DFT results

Within MS2, Sn<sub>3</sub>InN in Pm-3m (remark: doubtful: it includes the strain energy of another functional's geometry) is found to have an E<sub>form</sub> of 0.40 eV per atom.
Within r2SCAN+D4, AgInSeS in R3m is found to have an E<sub>form</sub> of -0.53 eV per atom.